| Crystal | Case | Theory | Remark | Result |
|---|---|---|---|---|
| amorphous phase of Zr2Al2O7 | reaction Zr-O + H2 → Zr-H + H-O of one molecule with one Zr-O bond, product side, one reacting bond of 2.23 Å picked for a low-energy TS, attacked Zr centre bearing 7 O, departing O bearing 3 Zr at 87° and 146° to the reacting bond | r2SCAN+rVV10 | a learned potential made the glass; other bonds change too | Zr(attacked)–O(leaving) distance 2.89 Å; distance between the attacked Zr and the attacking H of the molecule 2.11 Å; H···H distance (attacking atom of the molecule to transferred atom) 2.17 Å; leaving O–transferred H separation 1.01 Å |
| amorphous phase of ZrSiO4 | reaction Zr-O + NH3 → Zr-NH2 + H-O of one molecule with one Zr-O bond, at one 1.93 Å bond picked for a low transition state and for a low product, with the attacked Zr bonded to 7 O, and the leaving O to 2 Zr at an angle of 116° to the bond, in the product | r2SCAN+rVV10 | a learned potential made the glass; other bonds change too; the attacked bond doesn't fully break | Zr(attacked)–O(leaving) distance 2.12 Å; r(Zr_attacked–N_molecule) 2.20 Å; distance between the attacking molecule's nitrogen and the transferring hydrogen 2.56 Å; leaving O–transferred H separation 1.00 Å |